Simulation summary

We ran r²SCAN on monoclinic Na2NiTiO4 [P2/m] and found that its magnetic moment per atom is 0.00 μ_B/atom.
We ran r²SCAN on triclinic ordered MgHf0.5Zr1.5N3 [P-1] and found that its magnetic moment per atom is 0.00 μ_B/atom.
We ran r²SCAN on Tl2AlGe4BO12 [I-4] and found that its magnetic moment per atom is 0.00 μ_B/atom.
When monoclinic Lu2CuMnO6 [P21/c] is calculated with r²SCAN+U, the magnetic moment per atom is 0.00 μ_B/atom.
When cubic ordered Cd0.25Zn0.75Se [P-43m] is calculated with HSE, the magnetic moment per atom is 0.00 μ_B/atom.
We ran r²SCAN+rVV10 on chalcopyrite CdSiAs2 [I-42d] and found that its magnetic moment per atom is 0.00 μ_B/atom.
When orthorhombic Sc4GeS3 [Pmmm] is calculated with r²SCAN, the magnetic moment per atom is 0.00 μ_B/atom.
We ran r²SCAN on tetragonal Ag2ZnGeS4 [P-42m] and found that its magnetic moment per atom is 0.00 μ_B/atom.
When ZnBe3Se4 [P-4m2] is calculated with r²SCAN+rVV10, the magnetic moment per atom is 0.00 μ_B/atom.
We ran r²SCANh on monoclinic Mg12HfV4O18 [P2/m] and found that its magnetic moment per atom is 0.00 μ_B/atom.
We ran r²SCAN on La3Ni2B2N3 [I4/mmm] and found that its magnetic moment per atom is 0.00 μ_B/atom.
We ran HSE06+D3 on orthorhombic Sm2Te3 [Pnma] (remark: 4f moments left out) and found that its magnetic moment per atom is 0.00 μ_B/atom.
We ran r²SCAN+U on tetragonal CrF2 [P42/mnm] and found that its magnetic moment per atom is 1.33 μ_B/atom.
When Rb4Mg3Hg3Te8 [C2] is calculated with r²SCAN+rVV10, the magnetic moment per atom is 0.00 μ_B/atom.
When HfTa7Fe10Sb8 [R3m] is calculated with r²SCAN, the magnetic moment per atom is 0.18 μ_B/atom.
We ran r²SCAN+rVV10 on tetragonal Mg4GeSe5 [I4/m] and found that its magnetic moment per atom is 0.00 μ_B/atom.
When trigonal Ca2Lu3N4 [P-3m1] is calculated with r²SCAN, the magnetic moment per atom is 0.00 μ_B/atom.
When rhombohedral Pd2RhSe4 [R-3m] is calculated with rev-vdW-DF2, the magnetic moment per atom is 0.00 μ_B/atom.
When Mg2Ir3Ge5 [I-43m] is calculated with r²SCAN, the magnetic moment per atom is 0.00 μ_B/atom.
We ran HSE on In2SnSe [I-42d] and found that its magnetic moment per atom is 0.00 μ_B/atom.
When orthorhombic BaSrSi [Pnma] is calculated with r²SCAN, the magnetic moment per atom is 0.00 μ_B/atom.
When orthorhombic Tl2Ti2GeMoO10 [Pna21] is calculated with r²SCAN+U, the magnetic moment per atom is 0.00 μ_B/atom.
We ran r²SCANh on orthorhombic GaGe2Si2As [P212121] and found that its magnetic moment per atom is 0.00 μ_B/atom.
We ran r²SCAN+rVV10 on monoclinic ordered SrCa2Sn0.5Ge0.5S4 [Cm] and found that its magnetic moment per atom is 0.00 μ_B/atom.
We ran r²SCAN+rVV10 on triclinic Hg3Re8Se16 [P-1] and found that its magnetic moment per atom is 0.00 μ_B/atom.
When NaLa3Al6Th4Si6O10 [R3m] is calculated with r²SCAN, the magnetic moment per atom is 0.00 μ_B/atom.
We ran r²SCAN on rhombohedral CoAl3O6 [R3] and found that its magnetic moment per atom is 0.00 μ_B/atom.
We ran r²SCAN on orthorhombic Cs2VSbO6 [Pnma] and found that its magnetic moment per atom is 0.00 μ_B/atom.
We ran r²SCAN on monoclinic LaBiS3 [P21/c] and found that its magnetic moment per atom is 0.00 μ_B/atom.
When tetragonal B2CS [I-42d] is calculated with r²SCAN, the magnetic moment per atom is 0.00 μ_B/atom.
When triclinic V3SbO10 [P1] is calculated with r²SCAN, the magnetic moment per atom is 0.00 μ_B/atom.
When α-HgS is calculated with r²SCAN, the magnetic moment per atom is 0.00 μ_B/atom.